With r2SCAN on HSE06 geometries, we obtain for a nearest-neighbor v_Zn–Si_Zn pair in wurtzite ZnO (space group P63mc, no. 186) (charge +2, spin 1, about Cs symmetry, nucleus: Zn with 4 O at 1.94 to 2.00 Å, 2.0 Å from the atom with the most spin, mean of 2 alike, the lower in isotropic coupling's size of 2 such) a ⁶⁷Zn quadrupolar coupling constant CQ of 12.4 MHz and a local spin population from Voronoi analysis of 0.013 electrons.

Calculations on a nearest-neighbor F_i–Al_Ga pair in indium gallium zinc oxide InGaZnO4 (space group P2/m, no. 10) (Ga and Zn ordered in rows, charge 0, spin 1/2, about C1 symmetry, nucleus: Zn with 5 O at 1.96 to 2.20 Å, 2.2 Å from the atom with the most spin) with PBEsol on HSE06 geometries yield a ⁶⁷Zn quadrupolar coupling constant CQ of -7.50 MHz and a local spin population from Voronoi analysis of 0.014 electrons.

Calculations on a nearest-neighbor Zn_Si–Ga_Si pair in c-Si (charge 0, spin 1/2, about Cs symmetry, nucleus: Zn with 3 Si at 2.32 to 2.40 Å, part of the defect, 2.39 Å from the atom with the most spin) with PBEsol on HSE06 geometries (remark: probably depends on the cell's size) yield a ⁶⁷Zn quadrupolar coupling constant CQ of 55.3 MHz and a local spin population from Voronoi analysis of 0.066 electrons.